Ga2O3 (amorphous), O atom (bonded to 3 Ga at 1.83 to 2.07 Å), melt-quench model no. 3, without defects by HSE06 on r2SCAN geometries (remark: such values missed their lab check; a learned potential made the glass) => C_Q(¹⁷O) 4.39 MHz
amorphous SiO2 with 4.1 OH/nm², reaction O-H* + Hf(NMe2)4 → O-Hf(NMe2)3* + HNMe2 (Hf(NMe2)4 = tetrakis(dimethylamido)hafnium) at a full inhibitor layer of pivalic acid (bound by tBuCOOH + OH* → C5H9O2* + H2O; 2.8 per nm²), 1.45 nm² periodic slab model by r2SCAN+rVV10 (remark: not checked against measurements; one patch of a glass that a learned potential made; the slab has a lower form) => reaction energy before product desorption, relative to the separated reactants -0.71 eV, reaction energy from the separated reactants to the separated products -1.31 eV
InGaZnO4 (amorphous), O atom (bonded to 2 In, 1 Ga and 1 Zn; 3.02 Å from the defect) at an O vacancy (charge +2; the missing O was bonded to 1 In, 2 Ga and 1 Zn; nearest metals In at 2.3 Å, Zn at 2.3 Å, Ga at 2.4 Å, Ga at 2.7 Å and Ga at 2.9 Å) by r2SCAN (remark: such values missed their lab check; a learned potential made the glass; includes a lasting rearrangement of the glass) => C_Q(¹⁷O) -1.92 MHz, asymmetry ηQ of the quadrupole coupling tensor 0.77
Ru (space group P63/mmc), interstitial H at the coherent twin boundary on (10-12) by PBEsol on r2SCAN geometries (remark: not checked against measurements) => defect–fault interaction energy at the energetically preferred fault site, negative if attractive -0.122 eV